When a (110)-oriented NiBiO₄ surface (No. 109) (9.5 Å thick) is calculated with r²SCAN, the nearest-neighbor distance averaged over all atoms is 1.911 angstrom, the separation of the film's two opposite outermost atomic planes is 9.033 angstrom and the shortest interatomic distance is 1.821 angstrom.

We ran GGA-PBEsol on a (110)-oriented Heusler UNi₂In surface (6.8 Å thick) and found that its nearest-neighbor distance averaged over all atoms is 2.591 angstrom, its separation of the film's two opposite outermost atomic planes is 4.598 angstrom and its shortest interatomic distance is 2.478 angstrom.

When a (010)-oriented VMo₃ surface (No. 71) (10.9 Å thick) is calculated with r²SCAN, the nearest-neighbor distance averaged over all atoms is 2.633 angstrom, the separation of the film's two opposite outermost atomic planes is 8.676 angstrom and the shortest interatomic distance is 2.589 angstrom.

When the (010) surface of Si5CGe4 (Cm) (5.6 Å film) is calculated with GGA-PBEsol, the nearest-neighbor distance averaged over all atoms is 2.203 angstrom, the separation of the film's two opposite outermost atomic planes is 5.416 angstrom and the shortest interatomic distance is 1.854 angstrom.

We ran r²SCAN on a (112̄0)-oriented Hf₂GeN surface (No. 194) (8.0 Å thick) and found that its nearest-neighbor distance averaged over all atoms is 2.292 angstrom, its separation of the film's two opposite outermost atomic planes is 6.390 angstrom and its shortest interatomic distance is 2.080 angstrom.

We ran r²SCAN on a (001)-oriented Sr₂Rh₃Sb₄ surface (No. 69) (6.6 Å thick) and found that its nearest-neighbor distance averaged over all atoms is 2.836 angstrom, its separation of the film's two opposite outermost atomic planes is 3.980 angstrom and its shortest interatomic distance is 2.648 angstrom.

When a sheet of BiSeBr (P63mc) (3 layers) is calculated with HSE06+D3, the nearest-neighbor distance averaged over all atoms is 2.906 angstrom, the thickness d from the bottommost to the topmost atom is 16.67 angstrom and the average interlayer spacing is 6.621 angstrom.

When a sheet of SnGeSSe (P21/m) (2 layers) is calculated with r2SCAN+rVV10, the nearest-neighbor distance averaged over all atoms is 2.518 angstrom, the thickness d from the bottommost to the topmost atom is 19.33 angstrom and the average interlayer spacing is 11.17 angstrom.

We ran r²SCAN on a (100)-oriented Ga₂SbS₄ surface (No. 87) (7.2 Å thick) and found that its nearest-neighbor distance averaged over all atoms is 2.305 angstrom, its separation of the film's two opposite outermost atomic planes is 6.194 angstrom and its shortest interatomic distance is 2.229 angstrom.

We ran GGA-PBEsol on a (010)-oriented Pd₂Ni₃GeSi₃ surface (No. 38) (21.5 Å thick) and found that its nearest-neighbor distance averaged over all atoms is 2.368 angstrom, its separation of the film's two opposite outermost atomic planes is 20.47 angstrom and its shortest interatomic distance is 2.238 angstrom.

When a (001)-oriented Ti₆TaCo₅ surface (No. 71) (12.6 Å thick) is calculated with GGA-PBEsol, the nearest-neighbor distance averaged over all atoms is 2.485 angstrom, the separation of the film's two opposite outermost atomic planes is 10.61 angstrom and the shortest interatomic distance is 2.354 angstrom.

When a (001)-oriented YCuS₂ surface (No. 19) (6.2 Å thick) is calculated with r²SCAN, the nearest-neighbor distance averaged over all atoms is 2.310 angstrom, the separation of the film's two opposite outermost atomic planes is 5.814 angstrom and the shortest interatomic distance is 2.191 angstrom.

We ran HSE06 on a (100)-oriented BaCuPS₄ surface (No. 82) (6.8 Å thick) and found that its nearest-neighbor distance averaged over all atoms is 2.234 angstrom, its separation of the film's two opposite outermost atomic planes is 5.278 angstrom and its shortest interatomic distance is 1.998 angstrom.

We ran r²SCAN on a (010)-oriented IrN₂ surface (No. 14) (4.9 Å thick) and found that its nearest-neighbor distance averaged over all atoms is 1.475 angstrom, its separation of the film's two opposite outermost atomic planes is 3.776 angstrom and its shortest interatomic distance is 1.238 angstrom.

We ran r²SCAN on the (111) surface of Mg6In2N (Fm-3m) (10.2 Å film) and found that its nearest-neighbor distance averaged over all atoms is 2.368 angstrom, its separation of the film's two opposite outermost atomic planes is 8.081 angstrom and its shortest interatomic distance is 2.146 angstrom.

When the (110) surface of ScPtSn (F-43m) (11.2 Å film) is calculated with r²SCAN, the nearest-neighbor distance averaged over all atoms is 2.686 angstrom, the separation of the film's two opposite outermost atomic planes is 9.121 angstrom and the shortest interatomic distance is 2.619 angstrom.

When the (110) surface of CrRh2Te4 (C2/m) (7.5 Å film) is calculated with GGA-PBEsol, the nearest-neighbor distance averaged over all atoms is 2.585 angstrom, the separation of the film's two opposite outermost atomic planes is 6.348 angstrom and the shortest interatomic distance is 2.534 angstrom.

When a (110)-oriented Sn₂SSe₂Te surface (No. 44) (10.9 Å thick) is calculated with GGA-PBEsol, the nearest-neighbor distance averaged over all atoms is 2.658 angstrom, the separation of the film's two opposite outermost atomic planes is 9.434 angstrom and the shortest interatomic distance is 2.470 angstrom.

We ran HSE06 on the (11-20) surface of CsICl6 (R-3m) (5.0 Å film) and found that its nearest-neighbor distance averaged over all atoms is 2.627 angstrom, its separation of the film's two opposite outermost atomic planes is 3.478 angstrom and its shortest interatomic distance is 2.470 angstrom.

When a (100)-oriented Ga₈Al₃ surface (No. 12) (8.5 Å thick) is calculated with r²SCAN (remark: doubtful: the cells may differ in a second way, such as a distortion that only some of them made, so their differences needn't come from the stated change), the nearest-neighbor distance averaged over all atoms is 2.662 angstrom, the separation of the film's two opposite outermost atomic planes is 7.483 angstrom and the shortest interatomic distance is 2.562 angstrom.

We ran GGA-PBEsol on a (112̄0)-oriented CuO₂Br surface (No. 166) (4.7 Å thick) and found that its nearest-neighbor distance averaged over all atoms is 1.894 angstrom, its separation of the film's two opposite outermost atomic planes is 3.174 angstrom and its shortest interatomic distance is 1.855 angstrom.

When a (110)-oriented CrB-type HfAl surface (6.2 Å thick) is calculated with r²SCAN, the nearest-neighbor distance averaged over all atoms is 2.727 angstrom, the separation of the film's two opposite outermost atomic planes is 4.662 angstrom and the shortest interatomic distance is 2.638 angstrom.

When a (110)-oriented Ti₃Ni₅ surface (No. 123) (8.7 Å thick) is calculated with r²SCAN, the nearest-neighbor distance averaged over all atoms is 2.419 angstrom, the separation of the film's two opposite outermost atomic planes is 6.681 angstrom and the shortest interatomic distance is 2.357 angstrom.

We ran r²SCAN on a (110)-oriented Nb₃Ru₄Al surface (No. 123) (6.5 Å thick) and found that its nearest-neighbor distance averaged over all atoms is 2.616 angstrom, its separation of the film's two opposite outermost atomic planes is 4.590 angstrom and its shortest interatomic distance is 2.550 angstrom.